CaSn(BO3)2 (space group R-3) | r2SCAN | ab-plane hole mass: 2.5 m_e | mh* along c: 9.3 m_e
Cu3InTiSe4 (space group P21/m) | r2SCAN | hole mass along the b-axis: 0.52 m_e | mh* along a: 0.77 m_e | effective mass of holes along c*: 10 m_e
rhombohedral lanthanum orthoborate (space group R3m) | r2SCAN | ab-plane hole mass: 1.0 m_e | mh* along c: 4.0 m_e
Ba2SnTe3 (space group C2/c) | r2SCAN+rVV10 | hole mass along the b-axis: 0.88 m_e | mh at 7° to [001]: 2.6 m_e | effective mass of holes at 7° to the bc-plane normal: 4.9 m_e
monoclinic K2Na3GaBr6 (space group C2/m) | r2SCAN+rVV10 | mh at 21° to [001]: 1.0 m_e | m*h (9° off [101]): 2.0 m_e | hole mass along the b-axis: 2.7 m_e
monoclinic BSeCl (space group C2/m) | r2SCAN+rVV10 | hole mass along the b-axis: 0.45 m_e | mh at 11° to [001]: 3.0 m_e | effective mass of holes at 11° to the bc-plane normal: 8.0 m_e
triclinic C16H12Cl2N4Zn (space group P-1) | r2SCAN+rVV10 | m*h (7° off [011]): 3.2 m_e | m*h (12° off [11−1]): 19 m_e
triclinic BaAg2RuCl8 (space group P-1) | r2SCAN+rVV10 | m*h (12° off [01−1]): 3.7 m_e | m*h (9° off [011]): 9.4 m_e | effective mass of holes at 3° to the bc-plane normal: 20 m_e
monoclinic LaAlGe2O7 (space group P2_1/c) | r2SCAN | mh* along a: 1.5 m_e | hole mass along the b-axis: 3.3 m_e | effective mass of holes along c*: 30 m_e
TbFe(CN)6·4H2O (space group Cmcm) | r2SCAN+rVV10 | hole mass along the b-axis: 3.3 m_e | mh* along a: 5.9 m_e
monoclinic molybdenum(V) fluoride (space group C2/c) | r2SCAN+U+rVV10 | mh at 5° to [001]: 5.4 m_e | effective mass of holes at 5° to the bc-plane normal: 39 m_e
AuInTe2 (space group P-1) | r2SCAN+rVV10 | m*h (22° off [111]): 0.30 m_e | m*h (24° off [10−1]): 1.3 m_e | m*h (10° off [1−11]): 2.4 m_e